{"compound": "O3-CoNaO₂", "space_group": "R3̄m, no. 166", "method": "r2SCAN+U", "ρ_calc [g/cc]": 5.08, "E_compound − E_competing phases [meV per atom]": -68}
{"compound": "Fe₂Dy₃B₁₀", "space_group": "P2/m, no. 10", "method": "r²SCAN", "ρ_calc [g/cc]": 7.71, "E_compound − E_competing phases [meV per atom]": 58, "DOS at the Fermi level [per eV per atom]": 0.24}
{"compound": "TlSr2LaO4", "space_group": "P4/mmm", "method": "r²SCAN", "ρ_calc [g/cc]": 6.88, "E_compound − E_competing phases [meV per atom]": 270, "cohesive energy Ec [eV atom⁻¹]": 5.12, "DOS at the Fermi level [per eV per atom]": 0.17}
{"compound": "Sc₅Cu₉Se₁₂", "space_group": "Cm, no. 8", "method": "r2SCAN+rVV10", "ρ_calc [g/cc]": 5.77, "E_compound − E_competing phases [meV per atom]": 27, "cohesive energy Ec [eV atom⁻¹]": 4.49}
{"compound": "ScBa₆LiTe₄S₆", "space_group": "P3̄, no. 147", "method": "r2SCAN+rVV10", "ρ_calc [g/cc]": 4.84, "E_compound − E_competing phases [meV per atom]": 26, "cohesive energy Ec [eV atom⁻¹]": 4.64}
{"compound": "TaTiNdO₆", "space_group": "P312, no. 149", "method": "r2SCANh", "ρ_calc [g/cc]": 6.60, "E_compound − E_competing phases [meV per atom]": 37}
{"compound": "Mg2AlTi9N12", "space_group": "P2/m", "method": "r²SCAN", "ρ_calc [g/cc]": 4.96, "E_compound − E_competing phases [meV per atom]": 38, "cohesive energy Ec [eV atom⁻¹]": 6.21, "DOS at the Fermi level [per eV per atom]": 0.31}
{"compound": "Ta₂PaB₃O₁₂", "space_group": "P1̄, no. 2", "method": "r²SCAN", "ρ_calc [g/cc]": 7.91, "E_compound − E_competing phases [meV per atom]": 44, "cohesive energy Ec [eV atom⁻¹]": 7.18}
{"compound": "WSi", "space_group": "P6̄m2, no. 187", "method": "r²SCAN", "ρ_calc [g/cc]": 11.84, "E_compound − E_competing phases [meV per atom]": 193, "DOS at the Fermi level [per eV per atom]": 0.30}
{"compound": "Pu2C3-type Th₂C₃", "method": "r²SCAN", "ρ_calc [g/cc]": 10.56, "E_compound − E_competing phases [meV per atom]": 22, "cohesive energy Ec [eV atom⁻¹]": 7.32, "DOS at the Fermi level [per eV per atom]": 0.37}
{"compound": "Mg2Ti6Zn", "space_group": "Fmmm", "method": "r2SCAN+rVV10", "ρ_calc [g/cc]": 4.19, "cohesive energy Ec [eV atom⁻¹]": 3.88, "DOS at the Fermi level [per eV per atom]": 0.547}
{"compound": "MgNb6O16", "space_group": "P1", "method": "r²SCAN", "ρ_calc [g/cc]": 5.06, "E_compound − E_competing phases [meV per atom]": 72, "cohesive energy Ec [eV atom⁻¹]": 6.57}